First-principles data

r²SCAN+rVV10 run on individual Fe atom on a free-standing 1H-WS2 monolayer in which O occupies one S site of the upper S plane, at the transition state for passing through finished: minimum Fe–S separation = 2.36 Å, sheet distortion energy (E_dist) = 4.53 eV